Computed values

r²SCAN+rVV10 predicts that wurtzite-structure AlN containing 12.5 at.% strontium and 12.5 at.% germanium relative to total cations (relaxed lattice parameters and positions (zero stress), one Al36Sr6Ge6N48 SQS, no configurational averaging) has an average volume per cation of 23.00 Å3, a c/a axial ratio of 1.604 and an average internal cell parameter u, in units of c of 0.3815.
r²SCAN+rVV10 gives rock salt Al0.67Sc0.33N with Zn on 4.17% of the cation sites and Ti on 4.17% of the cation sites (stress-free, one quasi-random Al28Sc16Ti2Zn2N48 cell) an average volume per cation of 18.94 Å3.
r²SCAN+rVV10 predicts that wurtzite-structure Ga0.75Sc0.25N with 12.5% of its cation sites occupied by Gd (relaxed lattice parameters and positions (zero stress), one Ga30Sc12Gd6N48 SQS, no configurational averaging) has an average volume per cation of 25.55 Å3, a c/a axial ratio of 1.547 and an average internal cell parameter u, in units of c of 0.3920.
r²SCAN+rVV10 gives wurtzite-structure Al0.67Sc0.33N with 8.33% of its cation sites occupied by Y ((0001) film, in-plane biaxial strain +1%, a single quasi-random Al28Sc16Y4N48 configuration) an average volume per cation of 24.20 Å3, a c/a axial ratio of 1.474, an average internal cell parameter u, in units of c of 0.4066 and a mean in-plane stress (tensile positive) of 2.3 GPa.
r²SCAN+rVV10 gives wurtzite-structure AlN containing 8.33 at.% calcium and 8.33 at.% silicon relative to total cations ((0001) film, equibiaxial strain +2%, one SQS realization (Al40Ca4Si4N48), lowest unconstrained path found for polarization switching in 48 f.u.) a VTS per cation of 22.23 Å3, a ratio of lattice constants c/a at the transition state of 1.561 and a calculated band-gap energy (at the transition state) of 3.3 eV.
r²SCAN+rVV10 gives polar orthorhombic (Pca21) Hf0.5Zr0.5O2 with C on 12.5% of the cation sites (stress-free, one quasi-random Hf14Zr14C4O64 cell) an average volume per cation of 33.64 Å3 and an average polar distortion amplitude per anion, measured from the fluorite positions of 0.278 Å.
r²SCAN+rVV10 predicts that Zn+Zr co-substituted rocksalt GaN (cation-site fractions: 8.33% Zn, 8.33% Zr) (relaxed lattice parameters and positions (zero stress), one Ga40Zn4Zr4N48 SQS, no configurational averaging) has an average volume per cation of 19.38 Å3.
r²SCAN+rVV10 gives polar orthorhombic (Pca21) ZrO2 with Si on 3.12% of the cation sites (stress-free cell, one SQS of composition Zr31SiO64, uniform +P to -P reversal, polar ↔ spacer layers) a VTS per cation of 33.95 Å3 and a calculated band-gap energy (at the transition state) of 4.5 eV.